Simulation summary

We ran HSE on tetragonal Sc2TaNbGe2 (space group P-4m2) (remark: doubtful: the cell is unstable against strain in DFT) and found that its elastic constant C11 is 120.1 GPa, its elastic constant C12 is 170.1 GPa, its elastic constant C13 is 74.23 GPa, its elastic constant C33 is 251.0 GPa and its elastic constant C44 is 69.30 GPa.